Crystal, Space group, Method, Remark, ΔH_f [eV atom⁻¹]
Mo2RuNi, P4/mmm, OFR2, -, -0.02
Ge2AsPSe2, P-1, DFT-r2SCAN, doubtful: it includes the strain energy of another functional's geometry, -0.13
CaMg2Te3, #71, DFT-PBEsol, -, -1.09
Hf2TeSe, #74, rVV10, -, -0.77
ZrNbSiC, P63mc, r²SCAN+SOC, -, -0.74
Sr2ZnNi3Si4N2, #21, rVV10, doubtful: it includes the strain energy of another functional's geometry, -0.65
Zn2SnSiAs4, I-42m, DFT (LDA), -, -0.15
Zr3Ir2In3, P-62m, DFT-HSE06, doubtful: it includes the strain energy of another functional's geometry, -0.77
Ga5NAs4, I-4m2, DFT-PBEsol, -, -0.20
Sc2AlIn, #225, BEEF-vdW, -, -0.38
MoAgNi2, #119, AM05, -, 0.32
NaLi2Lu3S6, #12, WC, doubtful: it includes the strain energy of another functional's geometry, -1.87